Simulation summary

According to rev-vdW-DF2, a layer of atomic H on the Ir(111) surface (10.3 H atoms/nm²) (remark: this method missed its lab check on pure metals) has a mean adsorption energy per H atom (H taken from gaseous ½ H2, negative if exothermic) of -0.40 eV.
At the BEEF-vdW on rescaled rev-vdW-DF2 geometries level, a layer of atomic H on the Mo(110) surface (10.7 H atoms/nm²) (remark: the same calculation in rev-vdW-DF2 missed its lab check on pure metals) shows a mean adsorption energy per H atom (H taken from gaseous ½ H2, negative if exothermic) of -0.55 eV.
At the BEEF-vdW on rescaled rev-vdW-DF2 geometries level, a layer of atomic H on the Ru(0001) surface (10.5 hydrogen atoms per square nanometer) (remark: the same calculation in rev-vdW-DF2 missed its lab check on pure metals; metastable, as a structure with another adatom moved lies lower) shows a mean adsorption energy per H atom (H taken from gaseous ½ H2, negative if exothermic) of -0.36 eV.